Simulation summary

When Rb2Li2RhO4 (rubidium lithium rhodium oxide) [#12] is calculated with GGA-PBEsol, the energy of formation is -1.41 eV per atom.

We ran WC on In3Bi6SbAs2 [#12] (remark: doubtful: it includes the strain energy of another functional's geometry) and found that its energy of formation is 0.06 eV per atom.

When Hf2Zr2O [P4/mmm] is calculated with BEEF-vdW, the energy of formation is -1.08 eV per atom.

When BaSrH2Br4 [#1] (P1-ordered, unlike-pair fraction 50%) is calculated with LDA (remark: doubtful: it includes the strain energy of another functional's geometry), the energy of formation is -1.99 eV per atom.